Relaxed structures from a DFT study of H2O adsorbed on Al/Rh-terminated RhAl(110) precovered with 3.0 AlCl per nm²

They can include metastable forms and reference structures, such as a clean host or a free molecule. Learned potentials proposed many of the starting structures, and made any amorphous part.

A slab (Al35Cl3H2ORh32), relaxed in rev-vdW-DF2 with the first 32 atoms held:
73
Lattice="10.3569 0 0 -3.4523 9.7646 0 0 0 22.5" pbc="T T F"
Rh 0.863 1.221 6
Al 3.452 1.221 6
Rh 6.042 1.221 6
Al 8.631 1.221 6
Al 0 3.662 6
Rh 2.589 3.662 6
Al 5.178 3.662 6
Rh 7.768 3.662 6
Rh -0.863 6.103 6
Al 1.726 6.103 6
Rh 4.315 6.103 6
Al 6.905 6.103 6
Al -1.726 8.544 6
Rh 0.863 8.544 6
Al 3.452 8.544 6
Rh 6.042 8.544 6
Al 0 0 8.114
Rh 2.589 0 8.114
Al 5.178 0 8.114
Rh 7.768 0 8.114
Rh -0.863 2.441 8.114
Al 1.726 2.441 8.114
Rh 4.315 2.441 8.114
Al 6.905 2.441 8.114
Al -1.726 4.882 8.114
Rh 0.863 4.882 8.114
Al 3.452 4.882 8.114
Rh 6.042 4.882 8.114
Rh -2.589 7.324 8.114
Al 0 7.324 8.114
Rh 2.589 7.324 8.114
Al 5.179 7.324 8.114
Rh 0.877 1.205 10.178
Rh 6.041 1.221 10.183
Al 8.626 1.23 10.247
Al 3.458 1.251 10.247
Al 0.002 3.628 10.237
Al 5.168 3.638 10.246
Rh 2.579 3.666 10.188
Rh 7.75 3.678 10.187
Rh -0.885 6.113 10.221
Al 1.734 6.099 10.24
Rh 4.321 6.108 10.204
Al 6.903 6.101 10.248
Rh 6.069 8.518 10.225
Al -1.729 8.552 10.24
Rh 0.861 8.55 10.199
Al 3.454 8.564 10.242
Rh -0.844 2.447 12.248
Rh 2.561 0.012 12.293
Rh 7.734 0.016 12.258
Rh 4.312 2.419 12.272
Rh 0.904 4.866 12.298
Rh 6.084 4.909 12.308
Al 0.006 7.326 12.315
Rh 2.565 7.303 12.319
Al 10.293 0.069 12.361
Al -1.649 4.829 12.396
Al 3.526 4.824 12.362
Al 5.097 7.362 12.407
Al 6.907 2.454 12.469
Rh 7.759 7.331 12.477
Al 1.708 9.754 12.497
Al 1.722 2.44 12.915
Al 1.755 6.067 14.213
Al 6.812 5.956 14.308
Al -1.659 8.708 14.262
O 1.756 2.479 14.897
H 1.595 3.285 15.439
H 1.923 1.698 15.473
Cl 1.774 5.527 16.287
Cl -1.634 9.276 16.325
Cl 6.816 5.885 16.414

A slab (Al35Cl3H2ORh32), relaxed in rev-vdW-DF2 with the first 32 atoms held:
73
Lattice="10.3569 0 0 -3.4523 9.7646 0 0 0 22.5" pbc="T T F"
Rh 0.863 1.221 6
Al 3.452 1.221 6
Rh 6.042 1.221 6
Al 8.631 1.221 6
Al 0 3.662 6
Rh 2.589 3.662 6
Al 5.178 3.662 6
Rh 7.768 3.662 6
Rh -0.863 6.103 6
Al 1.726 6.103 6
Rh 4.315 6.103 6
Al 6.905 6.103 6
Al -1.726 8.544 6
Rh 0.863 8.544 6
Al 3.452 8.544 6
Rh 6.042 8.544 6
Al 0 0 8.114
Rh 2.589 0 8.114
Al 5.178 0 8.114
Rh 7.768 0 8.114
Rh -0.863 2.441 8.114
Al 1.726 2.441 8.114
Rh 4.315 2.441 8.114
Al 6.905 2.441 8.114
Al -1.726 4.882 8.114
Rh 0.863 4.882 8.114
Al 3.452 4.882 8.114
Rh 6.042 4.882 8.114
Rh -2.589 7.324 8.114
Al 0 7.324 8.114
Rh 2.589 7.324 8.114
Al 5.179 7.324 8.114
Rh 0.87 1.22 10.186
Al 3.458 1.249 10.246
Rh 6.051 1.208 10.196
Al 8.626 1.223 10.242
Al 5.156 3.646 10.247
Al 0.027 3.665 10.238
Rh 2.593 3.664 10.177
Rh 7.765 3.667 10.199
Rh -0.897 6.124 10.218
Al 1.739 6.097 10.245
Rh 4.338 6.095 10.192
Al 6.904 6.099 10.249
Al -1.722 8.547 10.241
Al 3.431 8.531 10.242
Rh 6.054 8.525 10.227
Rh 0.844 8.555 10.188
Al 0.008 0.017 12.296
Rh 7.759 0.039 12.329
Rh 4.273 2.438 12.269
Rh 9.501 2.417 12.295
Rh 0.895 4.838 12.25
Rh 6.054 4.928 12.309
Rh 2.593 7.325 12.25
Rh -0.869 9.754 12.295
Al 6.826 2.498 12.383
Al -1.654 4.814 12.393
Al 0.08 7.266 12.375
Al 5.109 7.375 12.413
Al 3.456 4.874 12.471
Rh -2.573 7.311 12.475
Al 1.717 9.761 12.499
Al 1.716 2.418 12.895
Al 8.614 1.254 14.221
Al 6.829 5.944 14.308
Al -1.602 8.66 14.264
O 1.7 2.474 14.915
H 0.823 2.667 15.314
H 2.051 1.683 15.389
Cl 8.97 1.481 16.307
Cl -1.493 9.192 16.326
Cl 6.87 5.848 16.412

A slab (Al35Cl3H2ORh32), relaxed in rev-vdW-DF2 with the first 32 atoms held:
73
Lattice="10.3569 0 0 -3.4523 9.7646 0 0 0 22.5" pbc="T T F"
Rh 0.863 1.221 6
Al 3.452 1.221 6
Rh 6.042 1.221 6
Al 8.631 1.221 6
Al 0 3.662 6
Rh 2.589 3.662 6
Al 5.178 3.662 6
Rh 7.768 3.662 6
Rh -0.863 6.103 6
Al 1.726 6.103 6
Rh 4.315 6.103 6
Al 6.905 6.103 6
Al -1.726 8.544 6
Rh 0.863 8.544 6
Al 3.452 8.544 6
Rh 6.042 8.544 6
Al 0 0 8.114
Rh 2.589 0 8.114
Al 5.178 0 8.114
Rh 7.768 0 8.114
Rh -0.863 2.441 8.114
Al 1.726 2.441 8.114
Rh 4.315 2.441 8.114
Al 6.905 2.441 8.114
Al -1.726 4.882 8.114
Rh 0.863 4.882 8.114
Al 3.452 4.882 8.114
Rh 6.042 4.882 8.114
Rh -2.589 7.324 8.114
Al 0 7.324 8.114
Rh 2.589 7.324 8.114
Al 5.179 7.324 8.114
Rh 0.844 1.243 10.228
Al 3.469 1.231 10.238
Rh 6.056 1.207 10.18
Al 8.624 1.22 10.24
Al 0 3.663 10.245
Rh 2.568 3.671 10.184
Rh 7.784 3.651 10.232
Rh -0.86 6.102 10.19
Al 1.746 6.12 10.244
Rh 4.332 6.09 10.2
Al -1.718 8.546 10.242
Al 3.437 8.524 10.245
Rh 6.036 8.547 10.19
Rh 0.855 8.555 10.202
Al 5.166 3.663 10.261
Al 6.886 6.094 10.254
Rh 4.302 2.422 12.25
Rh 7.767 0.03 12.302
Al 10.35 0.004 12.314
Al 6.821 2.449 12.335
Rh 0.847 4.835 12.299
Rh 6.015 4.911 12.334
Rh 2.614 7.322 12.271
Rh -2.579 7.357 12.301
Rh -0.861 9.73 12.329
Al 1.787 2.388 12.425
Al 3.415 4.867 12.429
Al 8.602 4.96 12.353
Al 0.07 7.271 12.392
Rh 9.462 2.462 12.485
Al 5.181 7.373 12.464
Al 1.724 9.761 12.531
Al -1.726 8.52 14.248
Al 8.479 1.092 14.305
Al 0.071 3.831 14.311
O 6.307 4.714 14.739
H 6.513 5.615 15.057
H 5.482 4.446 15.186
Cl 8.328 0.958 16.396
Cl 0.152 4.046 16.4
Cl -1.853 8.467 16.352

A slab (Al35Cl3H2ORh32), relaxed in rev-vdW-DF2 with the first 32 atoms held:
73
Lattice="10.3569 0 0 -3.4523 9.7646 0 0 0 22.5" pbc="T T F"
Rh 0.863 1.221 6
Al 3.452 1.221 6
Rh 6.042 1.221 6
Al 8.631 1.221 6
Al 0 3.662 6
Rh 2.589 3.662 6
Al 5.178 3.662 6
Rh 7.768 3.662 6
Rh -0.863 6.103 6
Al 1.726 6.103 6
Rh 4.315 6.103 6
Al 6.905 6.103 6
Al -1.726 8.544 6
Rh 0.863 8.544 6
Al 3.452 8.544 6
Rh 6.042 8.544 6
Al 0 0 8.114
Rh 2.589 0 8.114
Al 5.178 0 8.114
Rh 7.768 0 8.114
Rh -0.863 2.441 8.114
Al 1.726 2.441 8.114
Rh 4.315 2.441 8.114
Al 6.905 2.441 8.114
Al -1.726 4.882 8.114
Rh 0.863 4.882 8.114
Al 3.452 4.882 8.114
Rh 6.042 4.882 8.114
Rh -2.589 7.324 8.114
Al 0 7.324 8.114
Rh 2.589 7.324 8.114
Al 5.179 7.324 8.114
Rh 0.842 1.235 10.186
Al 3.433 1.21 10.235
Rh 6.059 1.205 10.221
Al 8.638 1.223 10.244
Rh 2.598 3.65 10.194
Al 0.013 3.683 10.247
Al 5.172 3.667 10.246
Rh 7.774 3.66 10.198
Rh -0.862 6.101 10.185
Al 1.698 6.088 10.248
Rh 4.317 6.109 10.198
Al 6.922 6.11 10.235
Al -1.707 8.535 10.248
Rh 0.883 8.533 10.187
Al 3.452 8.543 10.242
Rh 6.008 8.566 10.218
Rh 2.598 0 12.241
Rh -2.554 7.295 12.246
Al 6.907 2.447 12.316
Rh 9.492 2.412 12.311
Rh 4.308 2.483 12.321
Rh 0.837 4.889 12.271
Rh 6.031 4.856 12.308
Rh 2.592 7.363 12.289
Al 5.102 0.052 12.375
Al 3.382 4.939 12.382
Al 5.249 7.261 12.411
Al -3.367 9.713 12.37
Al 1.722 2.435 12.505
Al 8.627 4.868 12.503
Rh 4.33 9.753 12.47
Al 0.021 7.326 12.79
Al 5.172 3.686 14.247
Al 8.776 1.335 14.298
Al 3.318 8.443 14.269
O -0.171 7.439 14.8
H -0.862 8.094 15.033
H 0.63 7.635 15.35
Cl 2.635 8.37 16.295
Cl 8.916 1.274 16.399
Cl 5.219 3.656 16.353

A slab (Al35Cl3Rh32), relaxed in rev-vdW-DF2 with the first 32 atoms held:
70
Lattice="10.3569 0 0 -3.4523 9.7646 0 0 0 22.5" pbc="T T F"
Rh 0.863 1.221 6
Al 3.452 1.221 6
Rh 6.042 1.221 6
Al 8.631 1.221 6
Al 0 3.662 6
Rh 2.589 3.662 6
Al 5.178 3.662 6
Rh 7.768 3.662 6
Rh -0.863 6.103 6
Al 1.726 6.103 6
Rh 4.315 6.103 6
Al 6.905 6.103 6
Al -1.726 8.544 6
Rh 0.863 8.544 6
Al 3.452 8.544 6
Rh 6.042 8.544 6
Al 0 0 8.114
Rh 2.589 0 8.114
Al 5.178 0 8.114
Rh 7.768 0 8.114
Rh -0.863 2.441 8.114
Al 1.726 2.441 8.114
Rh 4.315 2.441 8.114
Al 6.905 2.441 8.114
Al -1.726 4.882 8.114
Rh 0.863 4.882 8.114
Al 3.452 4.882 8.114
Rh 6.042 4.882 8.114
Rh -2.589 7.324 8.114
Al 0 7.324 8.114
Rh 2.589 7.324 8.114
Al 5.179 7.324 8.114
Rh 0.88 1.207 10.188
Al 3.466 1.24 10.247
Rh 6.04 1.222 10.184
Al 8.624 1.231 10.246
Al -0.004 3.639 10.241
Al 5.17 3.638 10.247
Rh 2.578 3.665 10.198
Rh 7.752 3.679 10.188
Rh -0.885 6.111 10.221
Al 1.732 6.098 10.244
Rh 4.322 6.104 10.198
Al -1.729 8.548 10.247
Rh 0.86 8.55 10.194
Rh 6.07 8.522 10.221
Al 3.453 8.562 10.24
Al 6.905 6.105 10.251
Rh -0.861 2.448 12.248
Rh 7.734 0.017 12.255
Rh 4.323 2.417 12.273
Rh 0.902 4.89 12.32
Rh 6.081 4.911 12.3
Al 0.002 7.326 12.313
Rh 2.565 7.301 12.306
Rh -0.889 9.752 12.302
Al 10.29 0.055 12.383
Al -1.653 4.837 12.413
Al 3.529 4.838 12.39
Al 5.097 7.365 12.404
Al 1.722 2.436 12.513
Al 6.906 2.456 12.478
Rh 7.753 7.332 12.487
Al 1.709 9.746 12.513
Al 6.786 5.958 14.319
Al 1.749 6.105 14.256
Al -1.631 8.717 14.31
Cl 6.637 5.808 16.402
Cl 1.702 6.136 16.352
Cl -1.521 8.872 16.395
